Calculated properties

Calculations on the gas-phase reaction Hf(N(CH3)2)3Cp + Si(NH2)4 → Hf(N(CH3)2)3(NH2) + Si(NH2)3(cyclo[CHCHCHCHCH]) (second reactant: a molecular model of an amino group; surface modeled: silicon nitride) with ωB97X-D3(BJ) yield a Hf-N distance (new bond, first product) of 2.07 Å, a first-product Mayer bond order for the newly created Hf–N bond of 1.08, a Hirshfeld atomic charge of hafnium in product 1 of 0.71 e, a Si-C distance (new bond, second product) of 1.91 Å, a Si–C Mayer bond order in the second product (new bond) of 0.92 and a Si Hirshfeld charge (product 2) of 0.45 e.

With ωB97X-D3(BJ), we obtain for the protolytic cleavage of a ligand from HfCl4 by (CH3)3CNH2 yielding Hf((CH3)3CNH)Cl3 and HCl in the gas phase a Hf-N distance (new bond, first product) of 1.99 Å, a first-product Mayer bond order for the newly created Hf–N bond of 1.21, a Hirshfeld atomic charge of hafnium in product 1 of 0.66 e, a H-Cl distance (new bond, second product) of 1.28 Å and a H–Cl Mayer bond order in the second product (new bond) of 0.99.